Within scalar-relativistic r²SCAN, an isolated pair of neutral Mn and Pd atoms (lowest electronic state found, classical scattering by the repulsive part of the potential, Pd striking Mn at rest, by laboratory energy) (remark: not checked against measurements) is found to have a nuclear stopping cross section at 294 eV of 508 eV Å², a nuclear stopping cross section at 881 eV of 964 eV Å², a nuclear stopping cross section at 2937 eV of 1810 eV Å² and a nuclear stopping cross section at 8811 eV of 2910 eV Å². Within scalar-relativistic r²SCAN, a pair of neutral Sn and W atoms in vacuum (lowest-lying state found, classical elastic scattering, repulsive part of the interaction, W initially at rest, vs. Sn lab kinetic energy) (remark: not checked against measurements) is found to have a nuclear stopping cross section at 165 eV of 438 eV Å², a nuclear stopping cross section at 494 eV of 847 eV Å², a nuclear stopping cross section at 1646 eV of 1620 eV Å² and a nuclear stopping cross section at 4937 eV of 2750 eV Å². Within scalar-relativistic r²SCAN, a pair of neutral Sb and Ta atoms in vacuum (lowest-lying state found, classical elastic scattering, repulsive part of the interaction, Ta initially at rest, vs. Sb lab kinetic energy) (remark: not checked against measurements) is found to have a nuclear stopping cross section at 167 eV of 454 eV Å², a nuclear stopping cross section at 502 eV of 876 eV Å², a nuclear stopping cross section at 1673 eV of 1660 eV Å² and a nuclear stopping cross section at 5019 eV of 2810 eV Å². an isolated pair of neutral Be and Se atoms (lowest electronic state found, classical scattering by the repulsive part of the potential, Be striking Se at rest, by laboratory energy) was studied in scalar-relativistic r²SCAN (remark: not checked against measurements), where its nuclear stopping cross section at 111 eV equals 41.7 eV Å², its nuclear stopping cross section at 334 eV equals 64.8 eV Å², its nuclear stopping cross section at 1114 eV equals 93.5 eV Å² and its nuclear stopping cross section at 3342 eV equals 107 eV Å². Within scalar-relativistic r²SCAN, a pair of neutral Ne and P atoms in vacuum (lowest-lying state found, classical elastic scattering, repulsive part of the interaction, P initially at rest, vs. Ne lab kinetic energy) (remark: not checked against measurements) is found to have a nuclear stopping cross section at 165 eV of 174 eV Å², a nuclear stopping cross section at 495 eV of 305 eV Å², a nuclear stopping cross section at 1652 eV of 431 eV Å² and a nuclear stopping cross section at 4955 eV of 514 eV Å². Within scalar-relativistic r²SCAN, a pair of neutral Li and Mo atoms in vacuum (lowest-lying state found, classical elastic scattering, repulsive part of the interaction, Mo initially at rest, vs. Li lab kinetic energy) (remark: not checked against measurements) is found to have a nuclear stopping cross section at 107 eV of 26.7 eV Å², a nuclear stopping cross section at 322 eV of 41.4 eV Å², a nuclear stopping cross section at 1072 eV of 59.5 eV Å² and a nuclear stopping cross section at 3217 eV of 67.4 eV Å². a pair of neutral P and Cu atoms in vacuum (lowest-lying state found, classical elastic scattering, repulsive part of the interaction, Cu initially at rest, vs. P lab kinetic energy) was studied in scalar-relativistic r²SCAN (remark: not checked against measurements), where its nuclear stopping cross section at 149 eV equals 189 eV Å², its nuclear stopping cross section at 446 eV equals 346 eV Å², its nuclear stopping cross section at 1487 eV equals 597 eV Å² and its nuclear stopping cross section at 4462 eV equals 837 eV Å². Within scalar-relativistic r²SCAN, a pair of neutral Sc and Os atoms in vacuum (lowest-lying state found, classical elastic scattering, repulsive part of the interaction, Sc initially at rest, vs. Os lab kinetic energy) (remark: not checked against measurements) is found to have a nuclear stopping cross section at 523 eV of 639 eV Å², a nuclear stopping cross section at 1569 eV of 1270 eV Å², a nuclear stopping cross section at 5231 eV of 2420 eV Å² and a nuclear stopping cross section at 15694 eV of 3880 eV Å². a pair of neutral Si and I atoms in vacuum (lowest-lying state found, classical elastic scattering, repulsive part of the interaction, I initially at rest, vs. Si lab kinetic energy) was studied in scalar-relativistic r²SCAN (remark: not checked against measurements), where its nuclear stopping cross section at 122 eV equals 159 eV Å², its nuclear stopping cross section at 366 eV equals 274 eV Å², its nuclear stopping cross section at 1221 eV equals 463 eV Å² and its nuclear stopping cross section at 3664 eV equals 655 eV Å². Within scalar-relativistic r²SCAN, a pair of neutral Ge and W atoms in vacuum (lowest-lying state found, classical elastic scattering, repulsive part of the interaction, W initially at rest, vs. Ge lab kinetic energy) (remark: not checked against measurements) is found to have a nuclear stopping cross section at 140 eV of 260 eV Å², a nuclear stopping cross section at 419 eV of 499 eV Å², a nuclear stopping cross section at 1395 eV of 943 eV Å² and a nuclear stopping cross section at 4185 eV of 1590 eV Å². an isolated pair of neutral Cd and Sb atoms (lowest electronic state found, classical scattering by the repulsive part of the potential, Cd striking Sb at rest, by laboratory energy) was studied in scalar-relativistic r²SCAN (remark: not checked against measurements), where its nuclear stopping cross section at 192 eV equals 522 eV Å², its nuclear stopping cross section at 577 eV equals 1030 eV Å², its nuclear stopping cross section at 1923 eV equals 1940 eV Å² and its nuclear stopping cross section at 5770 eV equals 3160 eV Å². Within scalar-relativistic r²SCAN, an isolated pair of neutral O and Ne atoms (lowest electronic state found, classical scattering by the repulsive part of the potential, O striking Ne at rest, by laboratory energy) (remark: not checked against measurements) is found to have a nuclear stopping cross section at 179 eV of 132 eV Å², a nuclear stopping cross section at 538 eV of 216 eV Å², a nuclear stopping cross section at 1793 eV of 313 eV Å² and a nuclear stopping cross section at 5378 eV of 337 eV Å².